compound  symmetry  system  functional  result  measured
trigonal CoNi2Si6(10-10) surface  P-3m1, no. 164  d_slab = 6.6 Å  GGA-PBEsol  specific surface energy 1.88 J/m²  -
4H-Ag  P63/mmc  (0001) surface, 7.0 Å film  GGA-PBE  vacuum work function 4.59 eV  Ag (phase not stated): work function = 4.3 eV (in vacuum)
Al5PAs4  R3m  -  GGA-PBEsol  hole effective mass (harmonic mean over directions) 0.263 m_e; polycrystalline shear modulus in the Voigt-Reuss-Hill approximation 40.57 GPa; Hill-averaged Young's modulus 103.1 GPa; elastic stiffness constant C11 137.0 GPa; elastic stiffness constant C12 48.20 GPa  -
CoAl2  -  thin (001)-oriented layer, ≈8 Å thick, Al → Ti substitution at the outermost Al sites  GGA-PBEsol  calculated VBM–CBM gap 0.00 eV  -